Simulation summary

We ran HSE06 hybrid DFT on a V_O defect in the vicinity of the interface between a-Al<sub>2</sub>O<sub>3</sub> and the (11-20) surface of ZnO (4.2 Å into the amorphous Al2O3 from interface 1, at a site bonded to 3 Al, Fermi level at the VBM of ZnO, against O2 molecules) (remark: one site in one model; not checked against measurements) and found that its formation energy, charge state +1 is 2.98 eV and its formation energy, charge state 0 is 6.49 eV.

We ran RPBE//rev-vdW-DF2 on O* on Al/Rh-terminated RhAl(110) with 5.9 Al(CH<sub>3</sub>)* per nm² (1.01 nm² cell) (remark: the same calculation in rev-vdW-DF2 missed its lab check on clean surfaces; an adsorbed state may be short-lived) and found that its formation energy ΔE<sub>f</sub> with respect to gaseous H<sub>2</sub>O and H<sub>2</sub> is 1.15 eV and its ΔΔE_ads vs. clean surface (positive = weaker binding) is 1.28 eV.

We ran optB88-vdW//rev-vdW-DF2 on the PH/Rh(100) adsorption system (remark: the same calculation in rev-vdW-DF2 missed its lab check) and found that its formation energy ΔE<sub>f</sub> with respect to gaseous PH<sub>3</sub> and H<sub>2</sub> is -2.95 eV.

When interstitial O near the interface of SiO2 on Si(001) (7.0 Å into the Si from interface 1, bonded to 2 Si at charge 0, Fermi level at the VBM of Si, against O2 molecules) is calculated with HSE06 hybrid DFT (remark: one site in one model; not checked against measurements), the formation energy, charge state 0 is -2.70 eV.

We ran optB88-vdW//rev-vdW-DF2 on Al(N(CH<sub>3</sub>)<sub>2</sub>)3I on Al-terminated D0_23 ZrAl<sub>3</sub>(110) (remark: the same calculation in rev-vdW-DF2 missed its lab check) and found that its E<sub>f</sub> [Al(s)/CH<sub>4</sub>(g)/NH<sub>3</sub>(g)/HI(g)/H<sub>2</sub>(g) references] is 0.25 eV.

When Ni(CH3N(CH3)CH2CHN(CH3)CH3)Cl2 adsorbed on Al-terminated NiAl(100) is calculated with RPBE//rev-vdW-DF2 (remark: the same calculation in rev-vdW-DF2 missed its lab check; some starts fell apart, so it may be short-lived), the E<sub>f</sub> [Ni(s)/CH<sub>4</sub>(g)/NH<sub>3</sub>(g)/HCl(g)/H<sub>2</sub>(g) references] is 3.80 eV.

We ran HISS on interstitial O near the Al<sub>2</sub>O<sub>3</sub>/GaN(0001) interface (2.2 Å into the GaN from interface 1, the Ga face, (0001), of GaN against Al2O3, bonded to 4 Ga at charge +2, bonded to 3 Ga at charge -2, Fermi level at the VBM of GaN, against O2 molecules) (remark: one site in one model; not checked against measurements) and found that its formation energy, charge state 0 is 1.17 eV and its formation energy, charge state -1 is 5.05 eV.

When the CHCCHC/Ir(100) adsorption system is calculated with optB88-vdW//rev-vdW-DF2 (remark: the same calculation in rev-vdW-DF2 missed its lab check), the formation energy ΔE<sub>f</sub> with respect to gaseous CH<sub>4</sub> and H<sub>2</sub> is 3.71 eV.

We ran rev-vdW-DF2 on COOH adsorbed on Ru(0001) precovered with 1.9 chd per nm² (1.59 nm² cell, chd: 1,3-cyclohexadiene) (remark: this method missed its lab check on clean surfaces) and found that its ΔE<sub>f</sub> (vs. H<sub>2</sub>O(g), CH<sub>4</sub>(g), H<sub>2</sub>(g)) is 1.02 eV.

When CF<sub>2</sub>C(O)CC(CF<sub>3</sub>)O adsorbate on Al/Cu-terminated η2-CuAl(001) slab (axes b < c < a) is calculated with r2SCAN+rVV10//rev-vdW-DF2 (remark: the same calculation in rev-vdW-DF2 missed its lab check), the E<sub>f</sub> (vs. H<sub>2</sub>O(g), CH<sub>4</sub>(g), HF(g), H<sub>2</sub>(g)) is 8.37 eV.

When a neutral missing Zr atom in cubic zirconium carbide (space group #225) is calculated with optB86b-vdW on r2SCAN geometries (remark: not checked against measurements; a lower resting form isn't counted; the vacancy reconstructs), the formation energy relative to bulk Zr is 8.40 eV.

We ran r2SCAN meta-GGA on P replacing Si near the interface of Si<sub>4</sub>O<sub>5</sub>N<sub>2</sub> on Si(001) (1.6 Å into the amorphous Si4O5N2 from interface 2, at a site bonded to 1 N + 3 O, Fermi level at the VBM of Si, against black P and Si) (remark: one site in one model; not checked against measurements) and found that its formation energy, charge state +1 is 2.66 eV.

We ran optB88-vdW//rev-vdW-DF2 on CH3C(CH2)NCCH3 adsorbed on Co/Si-terminated CoSi2(110) (remark: the same calculation in rev-vdW-DF2 missed its lab check; the surface itself rearranges) and found that its ΔE<sub>f</sub> (vs. CH<sub>4</sub>(g), NH<sub>3</sub>(g), H<sub>2</sub>(g)) is 3.99 eV.

We ran optB88-vdW//rev-vdW-DF2 on CH<sub>3</sub>CC adsorbed on Al/Cu-terminated θ-CuAl<sub>2</sub>(101) (remark: the same calculation in rev-vdW-DF2 missed its lab check) and found that its formation energy ΔE<sub>f</sub> with respect to gaseous CH<sub>4</sub> and H<sub>2</sub> is 3.80 eV.

We ran r2SCAN meta-GGA on self-trapped holes (a peroxide at charge +2) in amorphous In-Zn oxide (In:Zn = 5:1) (on atoms within a few Å of an O site at the top of the valence band, originally bonded to In at 2.16 Å, In at 2.16 Å, In at 2.25 Å, In at 2.49 Å, Fermi level at the conduction band minimum, against the perfect film) (remark: a learned potential made the glass; not checked against measurements, and a related check on crystals missed; a single hole may be bound too weakly; one site in one model; the holes would rather be in the valence band) and found that its formation energy of the defect in the +1 charge state is 1.07 eV.

When extra O atom at an interstitial site near the SiO<sub>2</sub>/Si<sub>3</sub>N<sub>4</sub> interface (1.4 Å into the amorphous Si3N4 from interface 2, bonded to 2 Si at charge +2, bonded to 2 Si at charge -2, Fermi level at the VBM of amorphous Si3N4, against O2 molecules) is calculated with HISS (remark: one site in one model; its depth differs with its charge; not checked against measurements), the formation energy, charge state -1 is 2.56 eV and the formation energy, charge state -2 is 3.67 eV.

When an In-site vacancy near the interface of Al<sub>2</sub>O<sub>3</sub> atop In-terminated InP(001) (0.2 Å into the InP from interface 1, the upper cation-terminated (001) face of InP against Al2O3, at a site bonded to 3 O + 2 P, Fermi level at the VBM of InP, against tetragonal In) is calculated with HSE06 hybrid DFT (remark: one site in one model; the defect moves or rebonds away from this site; includes a wider rearrangement of the stack; a hybrid's energy for a metal is a doubtful reference; not checked against measurements), the formation energy, charge state +2 is 1.45 eV and the formation energy, charge state +1 is 1.47 eV.

We ran HSE06 (relaxed in HSE06) on F on O's site in amorphous In-Ga-Zn oxide (In:Ga:Zn = 2:3:1) (at an O site originally bonded to Ga at 1.88 Å, Ga at 2.02 Å, Zn at 2.12 Å, In at 2.22 Å, Fermi level at the conduction band minimum, against ½F2 and ½O2) (remark: a learned potential made the glass; not checked against measurements; one site in one model; includes a lasting rearrangement of the glass) and found that its formation energy of the defect in the +1 charge state is -0.82 eV.

We ran HISS on a near-interface V_Ga for SiO<sub>2</sub> on polar-face Al<sub>0.25</sub>Ga<sub>0.75</sub>N (5.8 Å into the Al0.25Ga0.75N from interface 1, the metal face, (0001), of Al0.25Ga0.75N against SiO2, at a site bonded to 4 N, Fermi level at the VBM of Al0.25Ga0.75N, against α-Ga) (remark: one site in one model; the defect moves or rebonds away from this site; not converged with the cell's size; an unsure charge correction; a hybrid's energy for a metal is a doubtful reference; not checked against measurements) and found that its formation energy, charge state +4 is 3.56 eV.

We ran r2SCAN meta-GGA on Si on Hf's site near the interface of Hf0.5Zr0.5O2/SiO2 on Si(001) (0.9 Å into the amorphous Hf0.5Zr0.5O2 from interface 2, the first interface of SiO2 with Hf0.5Zr0.5O2, at a site bonded to 6 O, Fermi level at the VBM of Si, against Si and hcp Hf) (remark: one site in one model; not converged with the cell's size; not checked against measurements) and found that its formation energy, charge state 0 is 2.44 eV.

When a Si vacancy near the interface of HfO<sub>2</sub>/SiO<sub>2</sub> on (110)-oriented Si (4.4 Å into the Si from interface 4, the lower (110) face of Si against SiO2, at a site bonded to 4 Si, Fermi level at the VBM of Si, against Si) is calculated with HSE06 hybrid DFT (remark: one site in one model; a nearby site is lower; a lower state of another sort isn't counted; a broken-symmetry spin state; not checked against measurements), the formation energy, charge state 0 is 3.92 eV.

When one F atom replacing one O atom in amorphous In-Ga-Zn oxide (In:Ga:Zn atomic ratio 3:2:1) (at an O site originally bonded to Ga at 1.87 Å, Zn at 2.04 Å, Zn at 2.09 Å, In at 2.10 Å, Fermi level at the conduction band minimum, against ½F2 and ½O2) is calculated with HISS (remark: a learned potential made the glass; not checked against measurements; one site in one model; includes a lasting rearrangement of the glass), the formation energy of the defect in the +1 charge state is -0.41 eV.

When V_C near the polar-face nitrided SiO<sub>2</sub>–4H-SiC interface (1.3 Å into the 4H-SiC from interface 1, the Si face, (0001), of 4H-SiC against nitrided SiO2, at a site bonded to 4 Si, Fermi level at the VBM of 4H-SiC, against graphite) is calculated with HISS (remark: one site in one model; not checked against measurements), the formation energy, charge state 0 is 4.54 eV, the formation energy, charge state -1 is 7.74 eV and the formation energy, charge state -2 is 11.38 eV.

When CH3O adsorbed on Mo(110) precovered with 6.2 I per nm² (1.12 nm² cell) is calculated with RPBE//rev-vdW-DF2 (remark: the same calculation in rev-vdW-DF2 missed its lab check on clean surfaces), the ΔE<sub>f</sub> (vs. CH<sub>4</sub>(g), H<sub>2</sub>O(g), H<sub>2</sub>(g)) is 0.99 eV and the ΔΔE_ads vs. clean surface (positive = weaker binding) is 0.68 eV.